First-principles data

Compound, System, Functional, Remark, Result
amorphous InGaZnO4 of low density (4.75 g/cm³), "Ga atom (bonded to 4 O; 3.10 Å from the defect) at interstitial H (charge -1; as H on metal; nearest metals In at 1.9 Å, Zn at 1.9 Å, In at 2.3 Å, Ga at 3.1 Å and In at 3.3 Å)", HSE06 on r2SCAN geometries, such values missed their lab check; a learned potential made the glass; usually not the lowest form at this charge; includes a lasting rearrangement of the glass, ⁷¹Ga quadrupolar coupling constant C_Q 24.0 MHz
Ga2O3 with an amorphous structure, "Ga atom (bonded to 5 O; 3.32 Å from the defect) at an O vacancy holding one H (charge -1; as H on metal; the missing O was bonded to 3 Ga; nearest metals Ga at 1.1 Å, Ga at 1.6 Å, Ga at 2.5 Å, Ga at 3.1 Å and Ga at 3.4 Å)", r2SCAN meta-GGA, "such values missed their lab check; a learned potential made the glass; metals trap two of the electrons, and in HSE06 such forms are almost never as stable as charge +1", ⁷¹Ga quadrupolar coupling constant C_Q -14.8 MHz; asymmetry parameter η of the electric field gradient tensor 0.52